Calculations on a P vacancy near the interface of Al2O3 on In-terminated InP(001) (2.0 Å into the InP from interface 1, the upper cation-terminated (001) face of InP against Al2O3, at a site bonded to 4 In) with TASK (remark: one site in one model; one charge is only metastable; includes a wider rearrangement of the stack; the same calculation in HSE06 missed its lab check) yield a transition level above valence band of InP (+3/+1) of -0.28 eV and a transition level above valence band of InP (+2/+1) of -0.68 eV.